Crystal & Symmetry & Case & Functional & Remark & Result \\
\hline
Cl6 Cs1 Sb1 Zn1 & P312 & - & DFT (PBEsol) & - & atomic volume 32.7 A^3/atom \\
Co4 Ge4 Zr3 & Immm & - & r2SCAN meta-GGA & - & distance from germanium to the furthest atom in its first coordination sphere 2.863 Å \\
Hf1 N1 Ti1 & P4/nmm & - & HSE06 hybrid DFT & - & atomic volume 13.6 A^3/atom \\
Ca2 Pb1 Sr1 Te4 & P2/m & - & r2SCAN meta-GGA & - & total (electronic + ionic) dielectric constant 20.1 \\
Ga2PSb & R3m & - & HISS & - & calculated electronic band gap 0.62 eV \\
Al1 Cu1 O4 Si1 & Imma & - & MACE-MPA-0 (machine-learned potential) & without LO-TO splitting & highest Γ-point phonon frequency 800 cm-1 \\
Hg1 Mg1 Se2 & Pmc2_1 & +1.2% biaxial strain parallel to (001) & HSE06 hybrid DFT & - & distance from mercury to the furthest atom in its first coordination sphere 2.685 Å; εzz (z normal to the (001) plane) -0.987 % \\
As1 Be2 Na2 P1 & Imma & - & r²SCAN-L & - & atomic volume 16.3 A^3/atom \\